Simulation summary

| Compound | Symmetry | Method | Near-Fermi-level density of states (DOS, window half-width ≈ 0.2 eV) [states/eV per atom] |
|---|---|---|---|
| TaW5Mo2 | I4/mmm | SCAN+rVV10 | 0.439 |
| LaInZnSn | Pmmm | SCAN+rVV10 | 0.444 |